Calculated properties

Formula & Functional & Remark & E_seg relative to the same defect in bulk TiN (negative = bound) [eV] \\
\hline
diffusion of the pair of substitutional Cu and a vacancy on Ti sites along the Σ11 (113)[1-10] symmetric tilt grain boundary in rock-salt TiN & DFT-PBEsol & not checked against measurements & -2.17 \\